DFT results

| crystal | system | theory | remark | E_segr vs interstitial solute in bulk CuAl2 (<0 = bound) [eV] |
|---|---|---|---|---|
| interstitial H at the coincidence interface of Al-terminated θ-CuAl2(001) with N-terminated WC-type TaN(0001) | most stable interstitial site, one solute atom per 1.08 nm², matched at 3:15 surface cells, rotated by 15°, TaN strained by 0.1% and -3.7% | r²SCAN | not checked against measurements; an idealized interface, with no sites tried inside the TaN | -0.54 |